Simulation summary

Q: What does r2SCAN give for MnPo [P63/mmc]?
A: The volume per atom is 26.9 Å³/atom.

Q: What does vdW-DF3-opt2 give for As3Se2 [#166]?
A: The calculated density is 5.76 g/cm³, the signed distance to the hull of all other phases (positive above) is 48 meV per atom and the electronic density of states at the Fermi level N(E_F) is 0.47 per eV per atom.

Task: estimate the strained cells' levels (r2SCAN, without spin-orbit coupling) result for WO3 [Pbcm].
Answer: deformation potential constant E_1 for electrons 7.4 eV

Task: estimate the r2SCAN result for Cu11Zn4GeSe16 [R3m].
Answer: B_0 71 GPa

Task: estimate the r2SCAN+rVV10 result for AcTa2O6 [P4/mmm].
Answer: magnetic moment 0.00 μB per atom

Task: estimate the r2SCAN+rVV10 result for CdGa2SnP4 [#121].
Answer: volume per atom 22.5 Å³/atom

Task: estimate the r2SCAN, harmonic result for TiNi8Ga3 [#6].
Answer: ω_max (r2SCAN) 293 cm⁻¹, lowest phonon frequency at cell-doubling wave vectors from r2SCAN (negative values denote imaginary modes) 43 cm⁻¹, high-to-low edge ratio of the lowest-lying vibrational band gap at the r2SCAN level (1 if no gap opens) 1 and volumetric heat capacity at 298 K in the harmonic approximation (r2SCAN) 3.34 MJ/(m³·K)

Q: What does r2SCAN give for Ba4CuGaN4 [Cmmm]?
A: The main component V_zz of the gallium EFG tensor is -26.58 10²¹ V/m², the field-gradient asymmetry (V_xx − V_yy)/V_zz at the Ga nucleus is 0.01, the ⁶⁹Ga NQR frequency is 54.95 MHz and the ⁶⁹Ga quadrupole coupling constant is 109.89 MHz.

Q: What does r2SCAN give for Cu2AuGa8 [#123]?
A: The calculated density is 7.67 g/cm³, the signed distance to the hull of all other phases (positive above) is 45 meV per atom, the cohesion energy is 3.15 eV atom⁻¹ and the electronic density of states at the Fermi level N(E_F) is 0.28 per eV per atom.

Task: estimate the r2SCAN+rVV10 result for the (101) surface of ZnGaNOF6 [Pnma].
Answer: surface formation energy 0.54 J/m^2

Q: What does HSE06 give for SrAl2O(BO3)2 [P312]?
A: The calculated smallest valence-to-conduction band separation at the same k-point is 6.51 eV.

Task: estimate the r2SCAN+rVV10 result for the (0001) surface of Hf2TeO6 [#162].
Answer: VBM depth below vacuum 7.67 eV